Formula	Space group	System	Theory	Result
rhombohedral SnGeBi₂S₅	R3m, #160	-	DFT (LDA)	computed bandgap 0.00 eV
rhombohedral ZrNb₃C₄	R-3m, #166	+2% (0001) biaxial strain	DFT (PBEsol)	lattice parameter along the a axis 3.243 Å; lattice constant c 30.77 Å; ρ_calc 7.431 g/cm³; average nearest-neighbor distance 2.260 Å; d_min(Nb–first shell) 2.249 Å; maximum distance from Nb to its first-shell neighbors 2.255 Å
tetragonal CoCuAl₂	P4mm, #99	-	DFT (PBEsol)	formation energy -0.23 eV/atom
PbSi5N8	R-3m	-1.5% biaxial strain in the (0001) plane	SevenNet-l3i5 (machine-learned potential)	atomic volume 9.5 Å^3/atom